Simulation summary

## Heusler FeCo2Ge (Fm-3m), +1.6% uniaxial strain along [111]
HISS results
remark: without LO-TO splitting
highest optical phonon frequency at Γ: 260 1/cm

## Ca2 O8 Sn3 (C2/m, no. 12), +1% [010] uniaxial strain
DFT-r2SCAN results
remark: without LO-TO splitting
highest optical phonon frequency at Γ: 625 1/cm

## Ge1 Rh4 Si1 Ti2 (Cmmm, no. 65), under biaxial strain of +0.75% in the (001) plane
DFT-HSE06 results
remark: without LO-TO splitting
highest optical phonon frequency at Γ: 369 1/cm

## Cd1 S2 Zn1 (P6₃mc, no. 186)
DFT-PBEsol results
remark: without LO-TO splitting
highest optical phonon frequency at Γ: 339 1/cm